DFT results

ordered Ga₀.₂₅Al₀.₇₅N in No. 215, point defect C_N, on 1 of 16 sublattice sites
functional: PBEsol+D3(BJ)
remark: doubtful: it includes the strain energy of another functional's geometry
substitution energy E_sub: 4.94 eV

Ta₃B₄ in No. 71, point defect Ti_Ta (12-fold site), on 1 of 15 sublattice sites
functional: GGA-PBEsol
substitution energy E_sub: -1.11 eV

NbSi₃C₄ in No. 156, vanadium-for-Nb substitution, on 1 of 4 sublattice sites
functional: PET-OMat-S (machine-learned potential)
substitution energy E_sub: -0.42 eV

rock-salt AgBr in Fm-3m, Te substituting for Br, 1 in 16
functional: optB88-vdW
remark: doubtful: it includes the strain energy of another functional's geometry
substitution energy E_sub: 1.83 eV

Cs₂SeBr₆ in No. 225, point defect Sr_Cs, on 1 of 8 sublattice sites
functional: GGA-PBEsol
remark: doubtful
substitution energy E_sub: -0.96 eV

Pd₂SrAs₂ in No. 139, point defect La_Sr, on 1 of 5 sublattice sites
functional: GGA-PBEsol
substitution energy E_sub: -0.67 eV

Zr₂Ge₂PCl in No. 99, point defect Sn_Ge, on 1 of 8 sublattice sites
functional: GGA-PBE
substitution energy E_sub: 0.86 eV

HgKSb in No. 187, point defect In_Hg, on 1 of 8 sublattice sites
functional: GGA-PBE
substitution energy E_sub: 0.50 eV